DFT results

Crystal; Symmetry; Case; Functional; Result
ScRhNiZn; F-43m; Co replacing Ni, sublattice concentration 1/8; r²SCAN; "a-axis lattice constant 6.084 Å; average of the 8 shortest interatomic distances from the doping site 2.617 Å; change in average atomic volume -0.263 %"
Li2MgGeS4; I-4; Ga replacing Ge, sublattice concentration 1/5; r²SCAN; "a-axis lattice constant 5.632 Å; unit cell dimension c 10.56 Å; average of the 4 shortest interatomic distances from the doping site 2.278 Å; change in average atomic volume 0.085 %"
GaAl3P3As; Amm2; -; r²SCAN; "a-axis lattice constant 3.904 Å; b-axis lattice constant 7.804 Å; unit cell dimension c 11.03 Å"
paraelectric SbSI; Pnma; Hg substituting for Sb, 1 in 8; r²SCAN+D3(BJ); "a-axis lattice constant 8.680 Å; b-axis lattice constant 4.013 Å; unit cell dimension c 10.42 Å; average of the 3 shortest interatomic distances from the doping site 2.722 Å; change in average atomic volume 0.153 %"